Formula	Space group	System	experiment	Theory	Result
InGeI$_5$	P4/n, no. 85	-	-	r2SCAN+rVV10	E$_f$ -0.44 eV per atom
HoCuS$_2$	P3m1, no. 156	-	-	r2SCAN+rVV10	E$_f$ -1.62 eV per atom
SrPd$_2$Ga$_3$	P6/mmm, no. 191	-	-	r2SCAN+rVV10	net magnetization 0.00 μB/atom
Li$_2$MoZn$_7$	Cmmm, no. 65	-	-	r2SCAN	net magnetization 0.00 μB/atom
SiNCl	Pmmn, no. 59	-	-	r2SCAN+D4	ρ 3.07 g/cm³; signed distance to the hull of all other phases (positive above) 367 meV per atom
LaScGe	I4/mmm, no. 139	-	-	r2SCAN+rVV10	net magnetization 0.34 μB/atom
MgFe$_2$B$_2$	I4/mmm, no. 139	-	-	PBEsol	largest local moment 1.26 μB; magnetization 0.00 T; abs(P(E$_F$)) 0.0 %; energy change from FM to the most stable non-FM ordering -17 meV per magnetic atom
NaSbSe$_2$	R$\bar{3}$m, no. 166	-	NaSbSe2 (Fm-3m): band gap 1.3 eV (298 K, approximate)	HSE06	calculated electronic band gap 1.15 eV
BrCl	Aem2, no. 39	-	-	r2SCAN	E$_f$ -0.06 eV per atom
TiTc$_2$	I4/mmm, no. 139	-	-	r2SCAN	E$_f$ -0.40 eV per atom
LiMg$_4$GaP$_4$	C2/m, no. 12	gap: HSE06, wavelength: 589, thickness: 500	-	r2SCAN with independent particles and HSE06's gap, at long wavelengths	zero-frequency IPA refractive index n(0) 2.85; IPA birefringence Δn(0) in the static limit 0.110
In$_{10}$Pb$_3$Te$_3$	I4/mmm, no. 139	-	-	r2SCAN+rVV10	ρ 7.63 g/cm³; cohesive energy (E$_{coh}$) 2.85 eV per atom; density of states at the Fermi level 0.29 per eV per atom